- diffusion of Y through the fcc Rh lattice: PBEsol (remark: the same calculation in r2SCAN missed its lab check) Em of the Y–vacancy complex on Rh sites 1.94 eV